Simulation summary

Within harmonic transition-state theory on optB88-vdW//rev-vdW-DF2, the reaction CH3C(CH2)CH2* → tmm* + H* on Ru(10-15) (tmm: trimethylenemethane) (remark: the same calculation in rev-vdW-DF2 missed its lab check on barriers) is found to have a log10 k_fwd (s⁻¹) at 200 °C of 8.0, a log10 k_fwd (s⁻¹) at 300 °C of 8.8, a log10 k_fwd (s⁻¹) at 400 °C of 9.4 and a log10 of the reverse reaction rate per site in s⁻¹ at unit coverages and 300 °C of 6.4.